Calculated properties

According to rev-vdW-DF2, an adsorbed F atom on an isolated WS2 monolayer (2H polytype) with both in-plane lattice constants expanded by 2% (remark: not checked against measurements) has a binding energy of the free neutral atom to the sheet (positive if bound) of 1.69 eV.